Calculated properties

formula & space group & case & method & remark & work function [eV] \\
\hline
Ta$_2$C & P$\bar{3}$1m, trigonal & (10$\bar{1}$0) surface plane, 10.9 Å thick & r2SCAN & - & 3.72 \\
MgAu2Bi & P4/mmm & (110) surface, 9.7 Å film & r2SCAN+D4 & - & 4.08 \\
Fe$_2$Co$_3$Ni$_2$ & C2/m, monoclinic & (100) surface plane, 3.8 Å thick & TM & - & 4.28 \\
VPd5Cu4 & P4/mmm & (101) surface, 11.8 Å film & HSE06 & doubtful & 4.42 \\
La$_3$NiSn & P6$_3$/mmc, hexagonal & (10$\bar{1}$0) surface plane, 19.2 Å thick & r2SCAN & - & 3.00 \\
Ba$_3$Cu$_2$O$_6$ & I4/mmm, tetragonal & (101) surface plane, 11.5 Å thick & optPBE-vdW & - & 4.75 \\
PtPd$_2$Cu & Cmcm, orthorhombic & (001) surface plane, 5.7 Å thick & r2SCAN & - & 5.23 \\
LaSn & - & (001)-oriented film, with a thickness of about 13 Å & HSE06 & - & 3.17 \\
MgHfZrZn & P4mm & (110) surface, 6.5 Å film & BLYP & - & 2.64 \\
Hf$_5$CoZn$_4$ & P4/mmm, tetragonal & (110) surface plane, 6.8 Å thick & r2SCAN & - & 4.34 \\
NiAuSn$_3$ & P2$_1$/c, monoclinic & (110) surface plane, 9.2 Å thick & HSE06 & - & 4.18 \\
YScPd & Pnma, orthorhombic & (001) surface plane, 12.5 Å thick & WC & - & 2.09 \\
ScPtPdIn & F-43m & (110) surface, 4.6 Å film & HISS+SOC & - & 3.96 \\
SrRh$_2$Ga$_2$ & I4/mmm, tetragonal & (100) surface plane, 6.5 Å thick & HSE06 & - & 3.60 \\
CaMgIn & P4/nmm, tetragonal & (100) surface plane, 4.4 Å thick & PBEsol & - & 3.29 \\
Ta$_2$W$_3$S$_8$Se$_2$ & Cm, monoclinic & atomically thin sheet, 2L & r2SCAN+D3(BJ) & - & 5.58 \\
MnFe3 & P63/mmc & (0001) surface, 5.8 Å film & r2SCAN & - & 4.62 \\
La$_2$Pt$_6$Zn & - & (0001)-oriented film, film thickness ~12 Å, plane indexed on the ordered lattice, Pd replacing the outermost Pt atoms & vdW-DF-cx & - & 4.65 \\
Ni$_4$CuSe$_8$ & F$\bar{4}$3m, cubic & (001) surface plane, 14.8 Å thick & r2SCAN+rVV10 & - & 5.39 \\
NiSn3 & P63/m & (0001) surface, 7.9 Å film & BLYP & - & 3.76 \\
TiMnRhCo & F-43m & (110) surface, 8.4 Å film & AM05 & doubtful & 4.21 \\
PdZrWSe$_6$ & - & Sb$_\text{Se}$ center (site 4 of 6) in a sheet, 1 out of 18 & r2SCAN & doubtful & 5.47 \\
IrGaGe$_2$ & Cmcm, orthorhombic & (110) surface plane, 10.7 Å thick & LDA & - & 4.68 \\
Co$_2$Pt$_4$CuAl & Cm, monoclinic & (010) surface plane, 5.4 Å thick & HSE06 & - & 4.67 \\